First-principles data

Formula	Space group	Case	Method	Remark	Result	experiment
BaV3O8	P-1	-	r2SCAN+U	-	phonon contribution to the Helmholtz free energy (T = 50 K) 70 meV per atom; phonon contribution to the Helmholtz free energy (T = 100 K) 68 meV per atom; phonon contribution to the Helmholtz free energy (T = 200 K) 58 meV per atom; phonon contribution to the Helmholtz free energy (T = 298 K) 40 meV per atom; phonon contribution to the Helmholtz free energy (T = 600 K) -51 meV per atom; phonon contribution to the Helmholtz free energy (T = 1000 K) -225 meV per atom	-
tungsten diselenide (WSe2)	P-6m2, hexagonal	at 600 K	r2SCAN+rVV10	-	intragranular κ_lat along the a axis (grain size 100 nm) 15 W/mK; b-axis lattice thermal conductivity of a single 100 nm grain 15 W/mK; lattice thermal conductivity along the c axis within a single 100 nm grain 0.34 W/mK	-
orthorhombic copper zinc silicon sulfide	-	-	r2SCAN	-	phonon contribution to the Helmholtz free energy (T = 50 K) 44 meV per atom; phonon contribution to the Helmholtz free energy (T = 100 K) 41 meV per atom; phonon contribution to the Helmholtz free energy (T = 200 K) 26 meV per atom; phonon contribution to the Helmholtz free energy (T = 298 K) 2 meV per atom; phonon contribution to the Helmholtz free energy (T = 600 K) -113 meV per atom; phonon contribution to the Helmholtz free energy (T = 1000 K) -324 meV per atom	-
AlNaSi3O8	P-1, triclinic	-	r2SCAN	-	static εr 5.7	static permittivity = 6 (albite)
In4Sn3O12 (indium tin oxide)	P1, triclinic	-	r2SCAN	-	refractive index with the optical electric field at polar angle 75° from the z-axis and azimuthal angle −155° from the x-axis 2.099; refractive index with the optical electric field at polar angle 86° from the z-axis and azimuthal angle −64° from the x-axis 2.099; refractive index with the optical electric field at polar angle 15° from the z-axis and azimuthal angle 40° from the x-axis 2.103	-
SrYCuS3 (strontium yttrium copper sulfide)	P21/m, monoclinic	-	r2SCAN	-	highest polar LO phonon frequency 324 cm^-1	-
AgMgGaSe3	Cm	-	r2SCAN + spin-orbit coupling	The undoped crystal's own electrons and holes change the coefficient by 10 μV/K or more up to 10¹⁹ per cm³ at 900 K, and the second set's often at heavier doping and lower temperature too. Those values hang on the gap, and on giving electrons and holes the same relaxation time. r2SCAN usually makes a gap too narrow. HSE06 gives these bands a gap of 1.30 eV	ni(600 K) 1.8e+16 cm^-3; ni(900 K) 4.1e+17 cm^-3	-
Si2BAs	I-42d, tetragonal	mobile holes (h⁺)	HSE06 + spin-orbit coupling	-	maximum PF/τ at room temperature 12 ×10¹⁰ W/(m K² s); maximum PF/τ at 600 K 40 ×10¹⁰ W/(m K² s); maximum PF/τ at 900 K 76 ×10¹⁰ W/(m K² s)	-
In7GaO12 (indium gallium oxide)	C2/c, monoclinic	conduction-band electrons	HSE06 + spin-orbit coupling	-	Seebeck coefficient at 600 K and a carrier concentration of 1e+18 cm⁻³ -392 uV/K; Seebeck coefficient at 600 K and a carrier concentration of 1e+19 cm⁻³ -203 uV/K; Seebeck coefficient at 600 K and a carrier concentration of 1e+20 cm⁻³ -65 uV/K	-
BiRe2O6 (bismuth rhenium oxide)	C2/c, monoclinic	-	r2SCAN + spin-orbit coupling	The undoped crystal's own electrons and holes change the coefficient by 10 μV/K or more up to 10²¹ per cm³ at 300 K, up to 10²¹ at 600 K and up to 10²¹ at 900 K, and the second set's often at heavier doping and lower temperature too. Those values, of which some even have their sign reversed, hang on the overlap, and on giving electrons and holes the same relaxation time. r2SCAN can close a real gap. HSE06 gives these bands no gap	Seebeck coefficient S (undoped, DOS scattering, 300 K) 4 uV/K; Seebeck coefficient S (undoped, DOS scattering, 600 K) 15 uV/K; Seebeck coefficient S (undoped, DOS scattering, 900 K) 29 uV/K	-
calcite-type ScBO3	R-3c	-	r2SCAN	-	298 K rms displacement ⟨u_c²⟩^(1/2) of scandium atoms 0.066 Å; rms vibrational amplitude of scandium in a direction perpendicular to c at 298 K 0.066 Å; 298 K rms displacement ⟨u_c²⟩^(1/2) of boron atoms 0.075 Å; rms vibrational amplitude of boron in a direction perpendicular to c at 298 K 0.064 Å; 298 K rms displacement ⟨u_c²⟩^(1/2) of oxygen atoms 0.086 Å; rms vibrational amplitude of oxygen in a direction perpendicular to c at 298 K 0.070 Å	-
barium tritelluride (BaTe3)	P-421m, tetragonal	-	r2SCAN and r2SCAN+rVV10	-	static εr 21.4	-
zinc indium sulfide (ZnIn2S4)	R3m, rhombohedral	-	r2SCAN+rVV10 and r2SCAN	-	largest squared electromechanical coupling factor for thickness-shear vibration 5.4 %; largest effective e31 of a substrate-clamped film 0.20 C/m2; largest piezoelectric energy harvesting (PEH) figure of merit 0.39 GPa	-
cubic cesium lead chloride	Pm-3m, cubic	-	r2SCAN + spin-orbit coupling	-	ni(600 K) 2e+14 cm^-3; ni(900 K) 1.3e+16 cm^-3	-
Ca2Rh5B4 (calcium rhodium boride)	Fmmm, orthorhombic	-	r2SCAN	-	highest phonon energy ħω_max 90 meV	-
Ba2SrCaTe4 (barium strontium calcium telluride)	P2/m, monoclinic	at 300 K	r2SCAN+rVV10	-	frequency below which phonons contribute 50% of κL in 100 nm grains 52 cm^-1; frequency below which phonons contribute 90% of κL in 100 nm grains 90 cm^-1	-
InAsSe	Pnma, orthorhombic	mobile holes (h⁺)	r2SCAN + spin-orbit coupling	The undoped crystal's own electrons and holes change the coefficient by 10 μV/K or more up to 10¹⁸ per cm³ at 900 K, and the second set's often at heavier doping and lower temperature too. Those values hang on the gap, and on giving electrons and holes the same relaxation time. r2SCAN usually makes a gap too narrow. HSE06 gives these bands a gap of 1.22 eV	Seebeck coefficient at 600 K and a carrier concentration of 1e+18 cm⁻³ 642 uV/K; Seebeck coefficient at 600 K and a carrier concentration of 1e+19 cm⁻³ 445 uV/K; Seebeck coefficient at 600 K and a carrier concentration of 1e+20 cm⁻³ 255 uV/K; Seebeck coefficient at 600 K and a carrier concentration of 1e+21 cm⁻³ 87 uV/K	-
CuHg2AlTe4 (copper mercury aluminum telluride)	Pmn21, orthorhombic	-	r2SCAN + spin-orbit coupling	The undoped crystal's own electrons and holes change the coefficient by 10 μV/K or more up to 10¹⁸ per cm³ at 600 K and up to 10¹⁹ at 900 K, and the second set's often at heavier doping and lower temperature too. Those values, of which some even have their sign reversed, hang on the gap, and on giving electrons and holes the same relaxation time. r2SCAN usually makes a gap too narrow. HSE06 gives these bands a gap of 0.80 eV	ni(300 K) 1.6e+15 cm^-3; ni(600 K) 1.9e+17 cm^-3; ni(900 K) 1.4e+18 cm^-3	-
CaZnGe2N4	I-4	-	r2SCAN	-	298 K rms displacement ⟨u_c²⟩^(1/2) of calcium atoms 0.140 Å; rms vibrational amplitude of calcium in a direction perpendicular to c at 298 K 0.072 Å; 298 K rms displacement ⟨u_c²⟩^(1/2) of zinc atoms 0.087 Å; rms vibrational amplitude of zinc in a direction perpendicular to c at 298 K 0.084 Å; 298 K rms displacement ⟨u_c²⟩^(1/2) of germanium atoms 0.067 Å; rms vibrational amplitude of germanium in a direction perpendicular to c at 298 K 0.062 Å	-
alpha-tantalum hemicarbide	-	Ta 4f7/2 photoelectron line	HSE06	-	BE relative to EF 22.65 eV	-
InGeO3	P-31m, trigonal	-	r2SCAN	-	Ge–O nearest-neighbor distance 1.79 Å; In–O nearest-neighbor distance 2.16 Å	-
Ba4RbSb3O	I4/mcm, tetragonal	at 300 K	r2SCAN+rVV10	-	intragranular κ_lat along the a axis (grain size 100 nm) 0.81 W/mK; b-axis lattice thermal conductivity of a single 100 nm grain 0.81 W/mK; lattice thermal conductivity along the c axis within a single 100 nm grain 0.97 W/mK	-
gamma-eucryptite (AlLiSiO4)	Pc, monoclinic	-	r2SCAN	-	second-order elastic constant C46 -10.7 GPa	-
CuGaAlO4	P4122	at 600 K	r2SCAN	-	frequency below which phonons contribute 50% of κL in 100 nm grains 90 cm^-1; frequency below which phonons contribute 90% of κL in 100 nm grains 190 cm^-1	-